Q: What does r2SCAN give for Ti4MnRu3 (space group #123)?
A: The formation enthalpy is -0.7 eV atom⁻¹.

Q: What does DD-RSH-CAM with spin-orbit coupling give for InAsSe (space group Pbam)?
A: The computed band gap E_g is 1.6 eV.